DFT results

Q: What does DFT-r2SCAN give for RuPt6Ni (P4/mmm, tetragonal)?
A: The compression modulus is 240 GPa.